With r²SCAN, we obtain for cleavage along a (111) plane doped with Re at Cu sites in cubic copper (Fm-3m, #225) (Re coverage 4.52 atoms nm⁻² or 1 per 4 primitive 1×1 cells, no net cell charge, cleavage through a 2.06 Å interlayer gap) (remark: not checked against measurements) a change in unrelaxed cleavage energy per Re atom with respect to the pristine crystal of 0.40 eV, a σ_max of the rigid traction–separation curve of 25.1 GPa and a relative shift of the maximum traction from the pure-crystal value of 12.9 %.